First-principles data

Within r²SCAN, the (001) surface of VFe2B4 (space group Immm) (ending in Fe over B) is found to have a moment within spheres of topmost atoms (Fe) of 2.17 μB.
A (01-2) slab of triclinic C22H18CuLu2N2O18 (space group P-1, no. 2) (top layer 2 H, then H (out of HO), a half-occupied layer of C, O (out of HO), O and C3H) was studied in r2SCAN+rVV10, where its moment within spheres of topmost atoms (Cu) equals 0.67 μB.
A (10-12) slab of trigonal Sn2MnSr3O9 (space group P-3m1, no. 164) (top layer a half-occupied layer of O, then Sr3MnSn2O3) was studied in r2SCAN+U, where its moment within spheres of topmost atoms (Mn) equals 2.42 μB.
Within r2SCAN+U, the (110) surface of γ-CoV2O6 (space group P-1) (ending in O over half a plane of O, O, V and V2O2) is found to have a moment within spheres of topmost atoms (Co) of 2.52 μB.
A (001) slab of monoclinic Fe2Zr2Hf3 (space group C2/m, no. 12) (top layer Hf, then Fe) was studied in r²SCAN, where its moment within spheres of topmost atoms (Fe) equals 1.28 μB.
Within r²SCAN, a (101) slab of tetragonal Ag2CeGe2 (space group I4/mmm, no. 139) (top layer a half-occupied layer of Ce, then Ag) is found to have a moment within spheres of topmost atoms (Ce) of 1.08 μB.
A (010) slab of brannerite-type V2MnO6 (space group C2/m, no. 12) (top layer V2MnO6, then V2MnO6) was studied in r2SCAN+U, where its moment within spheres of topmost atoms (Mn) equals 4.14 μB.
Within r²SCAN, the (100) surface of MnPd2 (space group Pnma) (ending in MnPd over Pd) is found to have a moment within spheres of topmost atoms (Mn) of 4.24 μB.
Within r²SCAN, a (11-20) slab of hexagonal V3S4 (space group P6_3/m, no. 176) (top layer a half-occupied layer of S, then V) is found to have a moment within spheres of topmost atoms (V) of 1.65 μB.
Within r²SCAN, the (010) surface of Cu2VO3(PO4) (space group Cm) (ending in Cu over 2 O) is found to have a moment within spheres of topmost atoms (Cu) of 0.62 μB.
Within r2SCAN+U, the (100) surface of Sr2FeSbO6 (space group I4/m) (ending in 2 O over Sr2FeSbO2) is found to have a moment within spheres of topmost atoms (Fe) of 3.65 μB.
A (10-10) slab of hexagonal FeZr6Sb2 (space group P-62m, no. 189) (top layer Zr, then Sb) was studied in r²SCAN, where its moment within spheres of topmost atoms (Fe) equals 1.34 μB.
A (107) slab of orthorhombic Rh4Ce3Si4 (space group Immm, no. 71) (top layer Rh, then Rh and Si) was studied in r²SCAN, where its moment within spheres of topmost atoms (Ce) equals 0.92 μB.
Within r²SCAN, a (01-12) slab of rhombohedral Fe7Ta6 (space group R-3m, no. 166) (top layer a half-occupied layer of Fe, then Ta, Fe and Ta2Fe2) is found to have a moment within spheres of topmost atoms (Fe) of 2.97 μB.
A (0001) slab of rhombohedral Ti2CuS4 (top layer a half-occupied layer of Ti, then Cu and 4 S) was studied in r²SCAN, where its moment within spheres of topmost atoms (Ti) equals 0.79 μB.
Within r2SCAN+U, the (100) surface of BiCo2BP2O10 (space group P21/m) (ending in B (out of BO2) over 2 O, 2 O (out of BO2) and O) is found to have a moment within spheres of topmost atoms (Co) of 2.61 μB.
A (010) slab of orthorhombic FeTiSi (space group Amm2, no. 38) (top layer Ti, then Si) was studied in r²SCAN, where its moment within spheres of topmost atoms (Fe) equals 2.49 μB.
Within r²SCAN, a (10-1) slab of dolerophanite (Cu2O5S) (top layer O, then O and Cu) is found to have a moment within spheres of topmost atoms (Cu) of 0.62 μB.
A (100) slab of tetragonal RhTi5Sb2 (space group I4/mcm, no. 140) (top layer Ti, then Sb) was studied in r²SCAN, where its moment within spheres of topmost atoms (Ti) equals 0.58 μB.
A (001) slab of tetragonal Bi2GdO4Cl (space group P4/mmm, no. 123) (top layer a half-occupied layer of Cl, then Bi) was studied in r²SCAN, where its moment within spheres of topmost atoms (Gd) equals 6.89 μB.
Within r2SCAN+U, a (101) slab of orthorhombic PbCrO4B (space group Pnma, no. 62) (top layer O, then B, Pb, 2 O, Pb and O) is found to have a moment within spheres of topmost atoms (Cr) of 2.37 μB.
The (312) surface of Fe5Ni7 (space group C2/m) (ending in Fe5Ni7 over Fe5Ni7) was studied in r²SCAN, where its moment within spheres of topmost atoms (Fe) equals 3.17 μB and its moment within spheres of topmost atoms (Ni) equals 0.80 μB.
Within r²SCAN, a (111) slab of L12-ordered Pt3Cr (top layer Pt3Cr, then Pt3Cr) is found to have a moment within spheres of topmost atoms (Cr) of 3.48 μB.
Within r2SCAN+U, a (01-12) slab of ilmenite TiNiO3 (top layer O, then O and NiTi) is found to have a moment within spheres of topmost atoms (Ni) of 1.65 μB.